formula  space group  case  method  remark  result  expt.
TaW2C  Cmmm  -  r2SCAN  -  ΔHf -0.07 eV per atom  -
cubic ClFH8N2  F-43m, cubic  under 7.5 GPa pressure  PBEsol  -  hole effective mass mh* harmonically averaged over directions 1.328 m0  -
orthorhombic Hf2O8TiW  C222, orthorhombic  -  LDA  -  net magnetization 0.12 Bohr magnetons per atom  -
orthorhombic Ag2S  Cmcm, orthorhombic  -  HSE06  doubtful: it relaxed to a cell whose proportions differ from the given one's by over 8%  θD^el 139.9 K  Ag2S (α, monoclinic, P21/c): Debye temperature = 70 K
tetragonal NbRu5Si4  P4/mmm, tetragonal  -  PET-OMat-S (machine-learned potential)  -  elastic stiffness c44 62.92 GPa; VRH Poisson's ratio 0.336; longitudinal sound speed in the polycrystalline material 6.303 km/s; polycrystalline transverse sound velocity 3.133 km/s; θD^el 441.9 K  -
trigonal C2Se2SnTi3  P3m1, trigonal  -  HSE12s  -  theoretical E_gap 0.00 eV  -
tetragonal Co8MoNbRu4W2  I4mm, tetragonal  under 7.5 GPa pressure  PBEsol  -  mean atomic volume 12.0 Å³/atom  -
hexagonal C4Ga4Si  P63mc, hexagonal  -  PBEsol  -  hole effective mass mh* harmonically averaged over directions 0.483 m0  -
hexagonal LiO  P63/mmc  -0.75% uniaxial strain along [1-100]  r2SCAN  -  strong-absorption onset (α = 10 μm⁻¹) 4.876 eV; R(589 nm) 7.903 %; index of refraction at 589 nm 1.782; extinction coefficient at 589 nm 0.000; index of refraction at 193 nm 1.514; extinction coefficient at 193 nm 0.177  -
rhombohedral ordered Zn0.6Hg0.4Se  R3m, rhombohedral  -  r2SCAN  -  crystal density 6.500 g/cm³; mean nearest-neighbour distance 2.508 Å; a-axis lattice constant 4.134 Å; length of lattice vector c 51.38 Å; mean distance between the zinc site and the 4 closest atoms 2.489 Å  -
orthorhombic AlKO2  Pbca, orthorhombic  under biaxial strain of -1.6% in the (001) plane  HLE16  -  electron band mass 0.53 m0  -
cubic AuMo2Se4  Fd-3m, cubic  -  PET-OMat-S (machine-learned potential)  not the ground state  B0 65 GPa  -
GeTi4C4Sn  I-4  -  r2SCAN  -  mean atomic volume 15.4 Å³/atom  -
hexagonal AsC2Nb4Zn  P-6m2, hexagonal  -  MACE-MPA-0 (machine-learned potential)  -  ΔHf -0.51 eV per atom  -
TiNiGe  P-6m2  -  PBEsol  -  elastic stiffness c13 104.1 GPa; elastic stiffness c33 217.1 GPa; elastic stiffness c44 82.98 GPa; VRH Poisson's ratio 0.286; longitudinal sound speed in the polycrystalline material 6.194 km/s; polycrystalline transverse sound velocity 3.392 km/s  -
cubic BaSi2  -  under biaxial strain of +2.4% in the (001) plane  HSE06  -  crystal density 4.129 g/cm³; mean nearest-neighbour distance 2.758 Å; smallest first-neighbour distance of barium 3.355 Å; out-of-plane strain ε⊥ for the (001) orientation -1.788 %  unstrained BaSi2 (orthorhombic BaSi2 type, Pnma): density = 3.54 g/cm³